Computed values

CaBi$_2$ZrO$_6$ (R3, #146) by MVS => hole effective mass m$_h$* harmonically averaged over directions 2.871 m₀, median photon energy of the optical transitions 7.013 eV
Ti$_2$Rh (I4/mmm, #139) by PBEsol => cell volume per atom 14.9 Å^3/atom
SrCaMg$_2$Cu$_4$ (P4/mmm, #123) by LDA => DOS within ~0.4 eV of E$_F$ 0.427 states/eV per atom
LuScO3 (R3c) by HSE06 => volumetric mass density 7.087 g/cm^3, mean nearest-neighbour distance 2.089 Å, length of lattice vector a 5.488 Å, unit-cell parameter c 14.44 Å, Sc-site bond length averaged over the 6 nearest neighbours 2.130 Å
NbNiSi$_3$ (Cmmm, #65), uniaxially strained by -0.8% along [001] by LDA => computed E$_g$ 0.00 eV
ZnSc2O (R-3m) by HSE06 => lowest optical phonon frequency at Γ (imaginary shown as negative) 138.7 cm^-1
Hg7Se5Te2 (R3m), +0.75% biaxial strain in the (0001) plane by Stillinger-Weber (force field) => cell volume per atom 29.9 Å^3/atom
NiCo2CuAl4 (R-3m) by OFR2 => DOS within ~0.2 eV of E$_F$ 0.483 states/eV per atom
ZnAl$_2$GeN$_4$ (I$\bar{4}$2m, #121) by PBEsol => cell volume per atom 10.9 Å^3/atom
LiZrIrSn (F$\bar{4}$3m, #216) by LDA => compression modulus 161 GPa
PtCoAl (C2/m, #12) by TM (remark: doubtful: it includes the strain energy of another functional's geometry) => heat of formation -0.58 eV/atom
Cu$_2$ZnSiTe$_3$S (Pc, #7) by PBEsol => heat of formation -0.22 eV/atom